Calculated properties

According to r2SCAN, the (Ta_Hf–C_O) defect complex in polar orthorhombic hafnium oxide (Pca2₁, no. 29) (charge -3, at a 4-fold site of O, C1 symmetry, local vibrational mode: the only one, mainly a stretch of Ta-C) (remark: its lab check passed, but had no case like this) has a mode frequency (harmonic) of 868 cm-1 and a harmonic wavenumber ν̃ with the defect's carbon-12 atom replaced by carbon-13 of 840 cm-1. According to LAK ΔSCF on r2SCAN geometries, a Zr atom (bonded to 6 O at 2.02 to 2.27 Å and 1 Cl at 2.57 Å; bonded to the added Cl; 3.5 Å into the monoclinic ZrO2(010) from the electrode's outer plane) at interstitial Cl (2.3 Å into the monoclinic ZrO2(010) from the electrode's outer plane) in a stack of stack of ZrO₂ (monoclinic, (010) orientation) between TiN(001) electrodes with its oxygen content raised by 5.5 atoms/nm² (remark: atoms' shifts narrowly missed their lab check; one small model of the interface; a final state screened by an electron from the metal, up to 1 eV under the poorly screened one; the oxide's binding energies are probably too high) has a Zr 3d BE shift vs. ZrF₄(g) (solid from E_F, gas from E_vac) of -9.32 eV. According to r2SCAN+rVV10, a surface Ta atom (bonded to H and 10 Ta; level with the adsorbate-free surface's top heavy atom; one of 3 alike) beside reacted AsH3 (split into As (on Ta) and 3 × H (on Ta)) on pristine tantalum (110) substrate (coverage 0.81 × 10¹⁴ cm⁻²) (remark: other products may be lower) has a bond length d(Ta-H) of 2.00 Å, a d_min(Ta–Ta) of 2.76 Å and a d_max(Ta–Ta) of 3.31 Å. According to HSE06+D3(BJ)//r2SCAN+rVV10, a 2-atom Ni cluster on CH₃-terminated Si(111), with one CH₃ per top-layer Si atom (most stable cluster geometry obtained, surface reaction not included) (remark: the same calculation in r2SCAN+rVV10 missed its lab check; an atom lies within the surface; may include a change of the surface itself; the lowest form lies wholly beneath the top layer; a much lower form may have been missed; the flat form isn't level) has a per-atom dissociation energy of the supported cluster into isolated adatoms of 0.04 eV, a reaction energy for cluster(N) → cluster(N−1) + isolated adatom, all adsorbed of 0.08 eV and a mean adsorption energy per atom relative to free atoms (positive = exothermic) of 3.24 eV. At the r2SCAN+rVV10 level, the Zn_4 cluster on Ru(0001) with a 1/4 ML (2×2) O overlayer in hcp hollow sites (energetically preferred 3D or upright adsorption geometry) (remark: the slab's magnetism may be an artefact) shows a minimum Zn–Zn distance within the cluster of 2.39 Å, a shortest distance to a surface O atom of 1.96 Å, a Σq_Bader over the cluster atoms of 1.11 e, a Hirshfeld net spin population N↑ − N↓ of the cluster of 0.0 Bohr magnetons and an adhesion energy of the cluster to the support, without cluster relaxation energy (positive = attractive) of 5.04 eV. According to r2SCAN with HSE06 band edges, Mn on Si's site in HfSiO4 (I41/amd) (in the growth that favours it most, with chemical potentials relative to the elements of -4 eV for Mn and -7.1 eV for Si) (remark: a lower state may be missing; not checked against measurements) has a ΔE_f(q = +3) with the Fermi energy at the VBM of -1.32 eV. At the harmonic transition-state theory on r2SCAN+rVV10//rev-vdW-DF2 level, the reaction CH3CH2I* → C2H5* + I* on Ir(111) precovered with 3.1 acac per nm² (1.61 nm² cell, acac: acetylacetonate) (remark: the same calculation in rev-vdW-DF2 missed its lab check on clean surfaces' barriers; the layer has a lower arrangement that the search missed; the layer rearranges into a higher form than its reference, and a lower one may exist; the search may have missed a lower arrangement of the layer; further bonds break past the saddle) shows a log10(k_f/s⁻¹) at 200 °C of 5.8, a log10(k_f/s⁻¹) at 300 °C of 6.8, a log10(k_f/s⁻¹) at 400 °C of 7.5 and a log10 of the unblocked reaction probability per gas-surface encounter at 300 °C (no blocking by the layer) of -6.3. According to rev-vdW-DF2, Al(C2H5)3 adsorbed on Al-terminated γ-TiAl(110) precovered with 6.6 C2H5 per nm² (1.37 nm² cell) (remark: this method missed its lab check on clean surfaces; the surface itself rearranges; an adsorbed state may be short-lived; it may split as it lands; may include a further rebuilding of the surface; it binds differently on the clean surface) has a shift in adsorption energy vs. the clean surface (positive if weaker) of 0.49 eV. At the rev-vdW-DF2 level, Al(dmap)Cl adsorbed on Al/Cu-terminated η2-CuAl(001) (axes b < c < a) (dmap: 1-dimethylamino-2-propoxide) shows a shortest Al-Al bond length at the adsorbate/surface interface of 2.47 Å, a d_min(O–Al), adsorbate O to surface Al of 1.92 Å, a d_min(Cl–Al), adsorbate Cl to surface Al of 2.65 Å, a longest intra-adsorbate C-C bond length of 1.53 Å, an intra-adsorbate Al–O bond length of 1.85 Å and an intra-adsorbate C–O bond length of 1.45 Å. At the PBEsol (partly with r2SCAN force constants) + T-matrix level, P_Zn in indium gallium zinc oxide (R3m, no. 160) (ordered cell, defect charge +3) (remark: not checked against measurements; the defect's scattering is probably a little low; a charged defect's resonance can depend on the cell's size; the real, disordered material conducts heat much less well) shows a first (lowest) phonon-scattering resonance frequency, from phase shifts, whether sharp or broad of 2.4 THz. At the HSE06-D3(BJ)//r2SCAN+rVV10 with a CCSD(T) cluster correction level, the reaction GeH3* + H* → GeH2* + H2(g) (elimination from an adsorbed fragment; the group's H leaves with the other site's H) at two bonded surface atoms (Ge-GeH3 and Ge-H) on hydrogen-passivated germanium (110) surface outside the reaction site (surface cell area 1.36 nm²) (remark: not checked against measurements) shows an activation barrier of 2.21 eV. According to r2SCAN with half a core hole, an O atom (neighbours Ga at 1.88 Å (which has 5 O), Ga at 1.89 Å (4 O), Zn at 2.10 Å (4 O), Zn at 2.12 Å (6 O)) in amorphous oxide with a metal composition of In:Ga:Zn = 2:3:1 (defect-free quenched configuration #1, spectral broadening 1 eV, measured ZnO peak used as the energy calibration standard) (remark: such values missed their lab check; a learned potential made the glass) has an O K-edge absorption onset at a cross section of 0.25 Mb of 532.50 eV, a normalized first moment of the O K-edge XAS spectrum over 528–548 eV of 539.25 eV, a X-ray absorption peak energy E_p (O K edge, 1st of 4 peaks) of 534.9 eV, an O K-edge NEXAFS peak energy (2nd peak out of 4) of 538.0 eV, an O K-edge XAS peak energy E_peak (3rd of 4) of 540.8 eV and a 4th peak energy in O K-XANES (of 4 peaks) of 544.9 eV. According to rev-vdW-DF2, As in place of one Ni atom 5.2 Å below the ferromagnetic Ni(100) surface has a h_As above the clean-surface top atomic plane of -5.17 Å, an As displacement from the ideal lattice site of 0.02 Å, a distance between As and the closest Ni atom of 2.48 Å, a Bader effective charge of As of -0.03 e, a Δm_tot of the slab of -2.3 Bohr magnetons and a maximal displacement magnitude among host atoms of 0.05 Å. According to HSE06//r2SCAN+rVV10, the reaction H(g) → H(surface) on rearranged form of bare β-Si3N4(0001), after adsorbing 2.7 H per nm² (1.50 nm² cell) (remark: not checked against measurements; its edge-sharing tetrahedra may be unusually reactive) has an integral reaction energy at this coverage, averaged from zero coverage of -3.71 eV. According to HSE06, Si dangling bond back-bonded to one Ge, one O and one Si near the interface of HfO₂/SiO₂ on Si₀.₇₅Ge₀.₂₅(001) pseudomorphically strained to Si (0.6 Å into the Si0.75Ge0.25 from interface 1, the upper (001) face of Si0.75Ge0.25 against SiO2, total charge +1, reaction: Si-H → bare Si + H on a nearby anion) (remark: one path at one site in one model; this method missed its lab check) has an E_TS relative to neutral passivated site + hole at Si₀.₇₅Ge₀.₂₅ VBM of 2.28 eV and an E_FS relative to neutral passivated site + hole at Si₀.₇₅Ge₀.₂₅ VBM of 2.23 eV. According to HSE06, Ir_Al in α-alumina (R3̄c, no. 167) (charge -3, spin 1/2, about C1 symmetry, nucleus: Al with 6 O at 1.89 to 2.08 Å, 2.56 Å from the atom with the most spin) (remark: this charge is never the stable one; the isotropic part lacks core polarization) has a ²⁷Al Fermi contact coupling A_iso of 27.8 MHz and a b(²⁷Al) = (A_∥ − A_iso)/2 of 4.34 MHz. At the r2SCAN level, V_S in 2H-molybdenum disulfide (spin-polarized, total moment 0 μB at charge state 0 and 1 μB at charge state -1) (remark: may be a broken-symmetry spin state; such values missed their lab check) shows a reorganisation energy λ for q = 0, starting at the q = -1 equilibrium geometry of 0.08 eV, a S (q = 0, from the q = -1 geometry) of 3.6, an effective harmonic phonon energy of the q = 0 potential energy curve in the 0/-1 configuration coordinate diagram of 21 meV, a reorganisation energy λ for q = -1, starting at the q = 0 equilibrium geometry of 0.08 eV, a S (q = -1, from the q = 0 geometry) of 3.7 and an effective harmonic phonon energy of the q = -1 potential energy curve in the 0/-1 configuration coordinate diagram of 21 meV. According to r2SCAN, an O atom (neighbours Zn at 1.97 Å (which has 3 O), Zn at 2.13 Å (5 O), Zn at 2.13 Å (4 O), In at 2.17 Å (6 O), Zn at 2.50 Å (5 O); 2.51 Å from the defect) at an O vacancy with one H 2.3 Å away (charge -1; as H on metal; the missing O was bonded to 1 In and 3 Zn; the metals nearest to the vacant site are In at 1.5 Å, Zn at 1.7 Å, Zn at 1.9 Å, Zn at 2.4 Å and Zn at 3.4 Å) in amorphous indium zinc oxide with an atomic In:Zn ratio of 1:1 (remark: such values missed their lab check; a learned potential made the glass; it may ionize in a larger cell; metals trap two of the electrons, and in HSE06 such forms are almost never as stable as charge +1) has a ¹⁷O C_Q of -2.52 MHz and an electric-field-gradient (EFG) asymmetry η of 0.79. At the r2SCAN level, wurtzite-type ZnO containing Sn at 2.08% of cation sites and charge-balancing cation vacancies at 2.08% of cation sites (zero stress, single Zn₄₆SnO₄₈ SQS, homogeneous polarization switching via the nonpolar h-BN-like phase) (remark: not checked against measurements) shows a ΔE_sw (switching barrier) of 86.8 meV per formula unit, an E_reversed − E_initial (dopants fixed in place) of 0.0 meV per formula unit and a c-axis spontaneous polarization, half the polarization change on switching of 80.2 μC/cm2. At the RPBE on r2SCAN+rVV10 geometries level, ferroelectric orthorhombic (Pca2_1) Hf₀.₅Zr₀.₅O₂(111) sandwiched between short-circuited Rh(111) electrodes (film thickness 10 cation planes, chemically ordered alloy, face-centered cubic rhodium strained in-plane to match the film, atomically sharp interfaces, single-domain state, P measured from cubic fluorite) (remark: the same calculation in r2SCAN+rVV10 missed its lab check; includes any change in the interface's bonding) shows a change in electron Schottky barrier height on polarization reversal (P away from minus toward the electrode) of -0.09 eV. At the r2SCAN+rVV10 level, the etch step (*O)SiF3 + HF(g) + NH3(g) → *OH + NH3(g) + SiF4(g) (HF breaking the last Si-O back bond, with NH3 as the proton's relay; once the site has reacted with 2 HF) on α-cristobalite SiO₂(101) surface with 4.9 NH₂ groups per nm² (1.63 nm² supercell) (remark: not checked against measurements; a better way to the gas may need less; the surface is metastable, as it has a lower form) shows an E_des (both gaseous products together) of 1.26 eV. At the r2SCAN+rVV10 level, the reaction C=C + NH3 → C(NH2)-CH of one molecule with one C=C bond in hydrogenated amorphous carbon (a-C:H, 36 at.% H, C₉₆H₅₄ cell) (at one 1.35 Å bond picked as typical, with the attacked C bonded to 3 C, and the double bond's other C to 1 H and 2 C at angles of 120° and 124° to the bond) (remark: the glass is a bond-switching model) shows a zero-point correction ΔE_ZPE for the intact molecule adjacent to the bond before reaction (vs. isolated molecule and pristine glass) of 0.03 eV, a zero-point vibrational energy (ZPVE) correction to the saddle-point energy relative to the free molecule and the gas-free glass of 0.05 eV and a ZPVE contribution to the reaction energy ΔE_r (w.r.t. the gas-phase reactant and guest-free glass) of 0.21 eV. According to PBEsol on HSE06 geometries, the (V_Al–Ge_Al) defect complex in wurtzite aluminum nitride (q = -1, S = 1/2, approximate Cs symmetry) has a combined contribution of all aluminum atoms to the net spin magnetisation of 0.02 electrons, a combined contribution of all germanium atoms to the net spin magnetisation of 0.00 electrons and a combined contribution of all nitrogen atoms to the net spin magnetisation of 0.98 electrons. According to LAK on r2SCAN geometries, hydrogen-doped GeO₂ in the rutile (P42/mnm) structure (H on 2.08% of O sites, 1.5×10²¹ H atoms per cm³) (periodic dopants in the neutral charge state, lattice vectors of the r2SCAN-relaxed undoped host, spin-orbit effects omitted) (remark: the same calculation in HSE06 missed its lab check) has a rigid-band optical mass m*_opt along c of the undoped crystal at matched electron density of 0.429 m_e and a basal-plane (⊥ c) electron conductivity mass of the pristine host under equivalent rigid-band n-type doping of 0.527 m_e.